r²SCANh predicts that ZnCr₂O₄ (space group Fd3̄m) has a lattice constant a of 8.304 Å. Measurements on it find a = 8.328 Å (spinel).

r²SCAN+D4 predicts that spinel MnFe₂O₄ has a net magnetization of 0.71 μB per atom. Measurements on it find a saturation moment per atom of 0.714 μB (extrapolated to 0 K).

PBE+D3 predicts that α-Sr3(PO4)2 (space group R-3m) has a stiffness matrix element C33 of 191 GPa, a stiffness matrix element C44 of 42.9 GPa and a stiffness matrix element C66 of 43.5 GPa.

MACE-MPA-0 (a learned potential that was trained on PBE), at its own relaxed structure and not DFT's predicts that Nb5Ge3 (space group I4/mcm) has an average volume per atom of 16.9 Å3/atom.

DFT (PBE) predicts that LiF (space group Fm-3m) has a static relative permittivity of 11.1. As measured, it has a static permittivity of 9 (298 K, dc).

vdW-DF-cx predicts that CoGa₃ (space group P4₂/mnm) has a net magnetization of 0.00 μB per atom.

BEEF-vdW predicts that skutterudite PrRu₄P₁₂ (remark: 4f moments left out) has a net magnetization of 0.00 μB per atom.

r²SCAN+D3 gives ZrSiS (space group P4/nmm) a formation energy of -1.41 eV per atom.